DFT results

| Crystal | Symmetry | Case | Theory | Remark | Result |
|---|---|---|---|---|---|
| Hf | P63/mmc | interstitial Cl, most stable site, Cl next to 6 Hf, Cl taken from HCl with release of H2 | PBEsol on rescaled r2SCAN geometries | not checked against measurements | solution energy (without zero-point energy) 0.20 eV; solution energy (with zero-point energy from r2SCAN) 0.22 eV |
| cubic nickel disilicide (NiSi2) | Fm-3m | point defect Al_Ni, Δμi ≤ 0 and vacancy E_f ≥ 0 as the only bounds on the rich limits, no limits from other compounds | RPBE on r2SCAN geometries | not checked against measurements | solution energy (Ni-rich, Al from bulk Al) 2.60 eV; solution energy (Si-rich, Al from bulk Al) 1.66 eV |
| interstitial Ni in amorphous TiO2 | - | q = +3 e, Fermi level in mid-gap, arithmetic mean over the global-minimum sites of the cells | DD-PBE0 on r2SCAN geometries | not checked against measurements; a learned potential made the glass | solution energy (against a free Ni atom) -4.74 eV |
| hexagonal vanadium aluminum carbide (V2AlC) | P6_3/mmc | point defect Ta_i | DFT-r2SCAN | not checked against measurements; it pushes an atom of V off its site | solution energy (against bulk Ta) 4.15 eV |
| TiSi | Pnma | Be on Ti's site, rich limits set by the pure elements or spontaneous vacancies, ignoring other compounds | DFT-r2SCAN | not checked against measurements | solution energy (Ti-rich, Be from bulk Be) 3.45 eV; solution energy (Si-rich, Be from bulk Be) 1.84 eV |
| cubic scandium trialuminide (Al3Sc) | Pm-3m | point defect Bi_Sc, Δμi ≤ 0 and vacancy E_f ≥ 0 as the only bounds on the rich limits, no limits from other compounds | RPBE on r2SCAN geometries | not checked against measurements | solution energy (Al-rich, Bi from bulk Bi) 2.70 eV; solution energy (Sc-rich, Bi from bulk Bi) 4.45 eV |
| tetragonal Ta4N5 | I4/m | fluorine trapped by the tantalum vacancy, F coordination: 2 Ta + 3 N, incl. E_f(V_Ta) vs. elemental Ta, F source: HF, H2 released | DFT-r2SCAN | not checked against measurements | solution energy (without zero-point energy) 3.72 eV; solution energy (with zero-point energy) 3.68 eV |
| tetragonal dititanium nitride (Ti2N) | P4_2/mnm | point defect Nb_Ti | DFT-r2SCAN | not checked against measurements | solution energy (against bulk Nb and bulk Ti) 0.71 eV |
| hexagonal ruthenium (Ru) | P6_3/mmc | point defect Ar_i, Ar(g) → Ar at the minimum-energy site, 4 Ru in its coordination shell | r2SCAN+rVV10 on rescaled r2SCAN geometries | not checked against measurements; the small cell strains the interstitial, raising its energy | solution energy (without zero-point energy) 14.06 eV; solution energy (with zero-point energy from r2SCAN) 14.14 eV |
| HfC | Fm-3m | F trapped at a vacancy of Hf, F next to 5 Hf and 1 C, host C displaced off the lattice sites, including the vacancy's formation, F taken from HF with release of H2, removed Hf referred to the pure element | r2SCAN+rVV10 on rescaled r2SCAN geometries | not checked against measurements | solution energy (without zero-point energy) 6.67 eV; solution energy (with zero-point energy from r2SCAN) 6.60 eV |
| IrO2 | P42/mnm | interstitial Ti | optB86b-vdW on r2SCAN geometries | not checked against measurements | solution energy (against bulk Ti) -1.72 eV |
| Fe dissolved interstitially in low-k organosilicate glass (SiCOH) with two CH3 groups for every three Si | - | q = +2 e, Fermi level in mid-gap, arithmetic mean over the global-minimum sites of the cells | r2SCAN+rVV10 on r2SCAN geometries | not checked against measurements; the glass is a bond-switching model | solution energy (against bulk Fe) 4.00 eV; solution energy (against a free Fe atom) -0.89 eV |